## LiNbI2Cl6 (P2/m)
derived from perturbation theory for the dielectric response (r2SCAN) results
birefringence in the layer plane: 0.091

## CuC$_{4}$N$_{3}$ (Pmn2$_{1}$)
derived from perturbation theory for the dielectric response (r2SCAN) results
birefringence in the layer plane: 0.764

## Hg$_{3}$HfTe$_{2}$F$_{6}$ (P$\bar{3}$m1)
derived from perturbation theory for the dielectric response (r2SCAN) results
birefringence in the layer plane: 0.000

## AgC4N3 (P-1)
derived from perturbation theory for the dielectric response (r2SCAN) results
birefringence in the layer plane: 0.449

## LiPH$_{2}$S$_{2}$ (C2/m)
derived from perturbation theory for the dielectric response (r2SCAN) results
birefringence in the layer plane: 0.130

## AlC$_{2}$O$_{3}$ (C2/m)
derived from perturbation theory for the dielectric response (r2SCAN) results
birefringence in the layer plane: 0.256

## ordered In$_{0.5}$Ga$_{0.5}$S (P$\bar{1}$)
derived from perturbation theory for the dielectric response (r2SCAN) results
birefringence in the layer plane: 0.339